Simulation summary

Q: What does rev-vdW-DF2 give for the band of the O-H stretch of hydrogen-bonded OH bonded to Si (the higher in wavenumber of 2 such; 2 modes per cell) at the reacting site before the step O-H* + HfCl4 → O-HfCl3* + HCl on (0001) surface of α-quartz SiO2 bearing 9.7 geminal silanols per nm² (1.4 nm² supercell)?
A: The mean length of the stretching bonds is 0.988 Å.